First-principles data

CaF2 bulk (space group Fm-3m), etch reaction CaF2(s) + PMe3(g) → CaF2(PMe3)(g)
functional: HSE06-D3(BJ)//r2SCAN+rVV10
remark: only r2SCAN+rVV10 has a lab check's verdict
overall reaction energy per atom removed: 3.67 eV

bulk GaF3 (space group R-3c), etch reaction GaF3(s) + 2 CO(g) → GaF3(CO)2(g)
functional: HSE06-D3(BJ)//r2SCAN+rVV10
remark: only r2SCAN+rVV10 has a lab check's verdict
overall reaction energy per atom removed: 1.65 eV

β-ZrF4(-111), reaction Zr* + 4 F* + 4 HBr(g) → Zr vacancy + ZrBr4(g) + 4 HF(g) at a top Zr atom (originally bonded to 6 F), 1.80 nm² cell
functional: HSE06-D3(BJ)//r2SCAN+rVV10
remark: r2SCAN+rVV10 missed its lab check on which materials etch
overall reaction energy per atom removed: 2.82 eV

fluorinated m-ZrO2(-111), F areal density 18.0 × 10¹⁴ cm⁻², reaction Zr* + 4 F* + H2O(g) → Zr vacancy + ZrF3(OH)(g) + HF(g) at a top Zr atom (originally bonded to 6 F; already out on the surface, 6.4 Å from its lattice site), rebuilt surface structure, A_cell = 1.33 nm²
functional: rev-vdW-DF2//r2SCAN+rVV10
remark: r2SCAN+rVV10 missed its lab check on which materials etch; the surface has many rebuilt forms, and lower ones may exist; the surface is metastable, as it has a lower form
overall reaction energy per atom removed: 2.52 eV